vdW-DF2 predicts that a N substitutional on O (next to 3 Al and 1 Mg) in Mg₂GaAl₃O₈ (R3m, #160) (substitution level 1/32) has a net spin moment of the cell of 0.999 μB and a largest spin moment on one atom of 0.464 μB.